First-principles data

Q: What does r2SCAN+U+rVV10 give for Cs2MgMnCl6 (space group Fm-3m)?
A: The ΔE_hull is 11 meV per atom and the calculated density is 3.56 g/cm^3.

Task: estimate the DFT (r2SCAN) result for Ca3Pt2Ag (space group P4/mmm).
Answer: Ca 3d partial density of states at the Fermi level per eV per Ca atom 0.21, Pt 5d partial density of states at the Fermi level per eV per Pt atom 0.084 and Ag 4d partial density of states at the Fermi level per eV per Ag atom 0.021